Computed values

1. GaScZn3O6 [R3m], at 300 K: r²SCAN median free path (heat carriers) 81 nm, median speed (heat carriers) 2.9 km/s, median lifetime (heat carriers) 28 ps